Computed values

HSE06 hybrid DFT predicts that the (001) facet of intermetallic BaRh₄Sn₆ in I4̄2m, No. 121 (4.8 Å thick film) has a density of states within about 0.2 eV of the Fermi energy of 0.447 states/eV per atom.

r²SCAN+D3(BJ) predicts that a freestanding sheet of neptunium selenide (NpSe₃) in P2₁/m, No. 11 (1-layer-thick film) has a density of states within about 0.2 eV of the Fermi energy of 0.419 states/eV per atom, an electron spin polarization in an energy window around EF of 100 % and a maximum local spin moment of 3.073 μ_B.

r2SCAN meta-GGA gives a (111) film of TaH2 (about 10 Å thick, with Cl for the outermost H) a density of states within about 0.2 eV of the Fermi energy of 0.346 states/eV per atom.

BEEF-vdW gives a (101̄0) slab of intermetallic Sc₃IrGa₂Al₃ (slab thickness of about 12 Å, surface indexed in the ordered cell) a density of states within about 0.2 eV of the Fermi energy of 0.682 states/eV per atom.

r2SCAN meta-GGA gives the (010) facet of intermetallic La₃Rh₂In₃ in C2/m, No. 12 (11.9 Å thick film) a density of states within about 0.2 eV of the Fermi energy of 0.690 states/eV per atom.

HSE06 hybrid DFT gives the (100) facet of intermetallic WRh₂Co in Ama2, No. 40 (8.5 Å thick film) a density of states within about 0.2 eV of the Fermi energy of 0.346 states/eV per atom, an electron spin polarization in an energy window around EF of -20.71 % and a maximum local spin moment of 2.012 μ_B.

r²SCAN+rVV10 gives the (110) facet of Sc₄AsSe₄ in I4/m, No. 87 (6.0 Å thick film) a density of states within about 0.2 eV of the Fermi energy of 0.662 states/eV per atom.

r2SCAN meta-GGA gives a (001) film of MnGaSn (about 12 Å thick, with Ge for the outermost Sn) a density of states within about 0.2 eV of the Fermi energy of 0.442 states/eV per atom, an electron spin polarization in an energy window around EF of -0.58 % and a maximum local spin moment of 3.307 μ_B.

HSE06 hybrid DFT gives intermetallic Ta₃Ag₂ in I4/mmm, No. 139 a density of states within about 0.2 eV of the Fermi energy of 0.475 states/eV per atom.

HSE06 hybrid DFT predicts that the (110) facet of intermetallic HfZr₂Ag in P4/mmm, No. 123 (4.4 Å thick film) has a density of states within about 0.2 eV of the Fermi energy of 0.855 states/eV per atom.

r2SCAN meta-GGA predicts that the (100) surface of Au4Cu in I4/m (6.4 Å film) (remark: doubtful) has a density of states within about 0.2 eV of the Fermi energy of 0.313 states/eV per atom.

r²SCAN+rVV10 predicts that the (100) facet of tantalum nickel phosphide (TaNiP) in Pnma, No. 62 (9.1 Å thick film) has a density of states within about 0.2 eV of the Fermi energy of 0.548 states/eV per atom.

HSE06 hybrid DFT predicts that the (010) facet of intermetallic Ti₃Ru in Cmcm, No. 63 (13.3 Å thick film) has a density of states within about 0.2 eV of the Fermi energy of 0.586 states/eV per atom.

r2SCAN meta-GGA predicts that intermetallic MnPd₄Al₅ in P4/mmm, No. 123 has a density of states within about 0.2 eV of the Fermi energy of 0.344 states/eV per atom, an electron spin polarization in an energy window around EF of -13.14 % and a maximum local spin moment of 3.442 μ_B.

DFT (PBEsol) gives a (110) slab of intermetallic Mg₈La (t_film ≈ 14 Å, surface ∥ parent {100}_cubic, outermost Mg → Cd) a density of states within about 0.2 eV of the Fermi energy of 0.532 states/eV per atom.

DFT (PBEsol) predicts that the (001) facet of molybdenum cobalt germanide (MoCoGe) in Pnma, No. 62 (10.4 Å thick film) has a density of states within about 0.2 eV of the Fermi energy of 0.940 states/eV per atom.

TASK gives the (110) surface of Sr2MgAu in P4/mmm (16.1 Å film) a density of states within about 0.2 eV of the Fermi energy of 0.710 states/eV per atom.

DFT (PBEsol) predicts that the (100) facet of intermetallic BaMn₂Bi₂ in I4/mmm, No. 139 (9.1 Å thick film) (remark: not the ground state) has a density of states within about 0.2 eV of the Fermi energy of 0.917 states/eV per atom, an electron spin polarization in an energy window around EF of -22.00 % and a maximum local spin moment of 3.699 μ_B.

HSE06 hybrid DFT predicts that the (112̄0) facet of scandium zirconium nitride (ScZrN₂) in R3̄m, No. 166 (8.0 Å thick film) (remark: doubtful) has a density of states within about 0.2 eV of the Fermi energy of 0.311 states/eV per atom.

r2SCAN meta-GGA gives a (100) slab of intermetallic HfPtPd₂ (~10 Å thick ({110} of the parent tetragonal lattice), outermost Pd replaced by Cu) a density of states within about 0.2 eV of the Fermi energy of 0.510 states/eV per atom.

mBEEF predicts that the (001) surface of Pt8In in I4/mmm (7.9 Å film) has a density of states within about 0.2 eV of the Fermi energy of 1.012 states/eV per atom.

DFT (PBEsol) gives the (001) facet of lanthanum nickel germanide (LaNiGe₂) in Pnma, No. 62 (15.7 Å thick film) a density of states within about 0.2 eV of the Fermi energy of 0.547 states/eV per atom.

r2SCAN meta-GGA gives the (110) facet of intermetallic TiRu₃RhAl₃ in P4mm, No. 99 (8.5 Å thick film) a density of states within about 0.2 eV of the Fermi energy of 0.669 states/eV per atom.

WC predicts that the (100) facet of nickel germanide (Ni₃Ge) in I4/mmm, No. 139 (7.2 Å thick film) has a density of states within about 0.2 eV of the Fermi energy of 1.145 states/eV per atom.